crystal	space group	method	excess of the least direct gap over the band gap by DD-r2SCANH [eV]
Mg2CdZn2Te5	I-4m2	DD-r2SCANH with spin-orbit coupling	0.00
aluminum monotelluride (AlTe)	P-6m2, no. 187	DD-r2SCANH with spin-orbit coupling	0.93